Simulation summary

[r2SCAN+SOC] CaIn₂PbI₃Br₃ in #1 (remark: doubtful): electron effective mass = 1.30 m₀
[r2SCAN] Y7InO12 in Pm: electron effective mass = 0.91 m₀
[AM05] Cd₆ZnSe₇ in #160: electron effective mass = 0.07 m₀
[r2SCAN] AgGaSTe in #24: electron effective mass = 0.13 m₀
[r2SCAN] Cs₂ScInBr₆ in #148 (remark: doubtful): electron effective mass = 1.28 m₀
[AM05] ordered Rb₀.₅Cs₀.₅Ag₂P in #119: electron effective mass = 0.24 m₀
[PBEsol] In₅Al₂As₅P₂ in #160 (remark: doubtful: the gap is so narrow that the bands may be inverted): electron effective mass = 0.03 m₀
[HSE06] Fr2TlInCl6 in Fm-3m: electron effective mass = 0.39 m₀
[PBEsol] SrYAgS₃ in #63: electron effective mass = 0.76 m₀
[PBEsol] RbAuS2 in P4/mbm: electron effective mass = 0.63 m₀
[r2SCAN] Ba₂AgSb in #160: electron effective mass = 0.43 m₀
[HSE06] LaCuSeTe in #166: electron effective mass = 0.33 m₀
[TASK] CdBe₂Zn₂Se₅ in #160: electron effective mass = 0.20 m₀
[LDA] InAlO₃ in #161: electron effective mass = 0.29 m₀
[GFN1-xTB (tight binding)] ordered Sn₀.₂Si₀.₈C in #119: electron effective mass = 0.43 m₀
[r2SCAN] Ag4Ta2AsPO12 in P1: electron effective mass = 0.61 m₀
[LMBJ] HgCdZn6Se8 in P-42m: electron effective mass = 0.18 m₀
[r2SCAN] Rb₂ZrClI₂Br₃ in #42 (remark: doubtful): electron effective mass = 1.48 m₀
[LDA] KCuTe in #63: electron effective mass = 0.49 m₀
[WC] Na3AuO in Pm-3m: electron effective mass = 0.24 m₀
[AM05] Cs2BaSrF6 in Fm-3m: electron effective mass = 0.48 m₀
[TASK] CdHg₂SeTe₂ in #119: electron effective mass = 0.03 m₀
[MVS] RaSnCl₃F₃ in #1: electron effective mass = 0.68 m₀
[PBEsol] LaTlOSe₂ in #39: electron effective mass = 1.08 m₀